DFT results

| formula | symmetry | method | remark | result |
|---|---|---|---|---|
| tetragonal Sb4Sc5Te | I4/m | r2SCAN+rVV10 | metallic, and in good metals electrons carry most of the heat | electronic thermal conductivity at 300 K from the Wiedemann–Franz law (r2SCAN) 37 W/m-K; bulk-to-shear modulus ratio 1.64; speed of sound (longitudinal) 4.87 km/s; shear sound velocity 2.82 km/s; average sound velocity 3.13 km/s; Debye temperature 318 K; glass limit of κ_lat 0.68 W/m-K |
| tetragonal intermetallic Sr3Al | P4/mmm | r2SCAN meta-GGA | metallic, and in good metals electrons carry most of the heat | carrier thermal conductivity at 300 K according to the Wiedemann–Franz law 23 W/m-K; bulk-to-shear modulus ratio 1.53; speed of sound (longitudinal) 3.47 km/s; shear sound velocity 2.05 km/s; average sound velocity 2.27 km/s; Debye temperature 193 K; glass limit of κ_lat 0.34 W/m-K |